| crystal | space group | system | functional | remark | result |
|---|---|---|---|---|---|
| low quartz (SiO2) | - | silicon-site germanium complexed with an interstitial copper atom (Ge_Si–Cu_i), q = +2, S = 1/2, approximately C1 symmetry | HSE | - | sum of Cu atomic spin populations 0.78 electrons; sum of Ge atomic spin populations 0.00 electrons; sum of O atomic spin populations 0.22 electrons; sum of Si atomic spin populations 0.00 electrons |
| wurtzite ZnO | P63mc, hexagonal | zinc-site copper complexed with oxygen-site nitrogen (Cu_Zn–N_O), net charge +3, electron spin 1/2, roughly Cs local symmetry | PBEsol on HSE06 geometries | may be spin-contaminated | sum of Cu atomic spin populations -0.02 electrons; sum of N atomic spin populations 0.69 electrons; sum of O atomic spin populations 0.29 electrons; sum of Zn atomic spin populations 0.04 electrons |
| rutile GeO2 | P42/mnm, tetragonal | germanium-site copper (Cu_Ge), spin-1/2 defect with charge -2, near-C_2h configuration | PBEsol on HSE06 geometries | - | sum of Cu atomic spin populations 0.70 electrons; sum of Ge atomic spin populations -0.06 electrons; sum of O atomic spin populations 0.36 electrons |